Computed values

Calculations on the Br–vacancy complex in Al (Fm-3m) (equilibrium vacancies, 1 bar HBr + 1 bar H2, compound formation excluded) with RPBE on rescaled r²SCAN geometries (remark: not checked against measurements) yield a base-10 logarithm of the solid solubility of bromine at 100 °C in atoms per matrix atom of -39.7, a base-10 logarithm of the solid solubility of bromine at 400 °C in atoms per matrix atom of -23.8 and a base-10 logarithm of the solid solubility of bromine at 800 °C in atoms per matrix atom of -16.4.

With PBEsol on rescaled r²SCAN geometries, we obtain for a Br interstitial (Br_{i}) in NiSi (Pnma) (Br kicks out one Si and occupies its site, Br2 partial pressure of 1 bar, neglecting compound formation) (remark: not checked against measurements; the small cell strains the interstitial, raising its energy) a base-10 logarithm of the solid solubility of bromine at 100 °C in atoms per matrix atom of -74.6, a base-10 logarithm of the solid solubility of bromine at 400 °C in atoms per matrix atom of -43.5 and a base-10 logarithm of the solid solubility of bromine at 800 °C in atoms per matrix atom of -29.0.

Calculations on a Br interstitial (Br_{i}) in Pt (Fm-3m) (p(Br2) = 1 bar, compound formation neglected) with PBEsol on rescaled r²SCAN geometries (remark: not checked against measurements; run without spin, though r2SCAN would give the crystal moments; the small cell strains the interstitial, raising its energy) yield a base-10 logarithm of the solid solubility of bromine at 100 °C in atoms per matrix atom of -98.4, a base-10 logarithm of the solid solubility of bromine at 400 °C in atoms per matrix atom of -56.8 and a base-10 logarithm of the solid solubility of bromine at 800 °C in atoms per matrix atom of -37.4.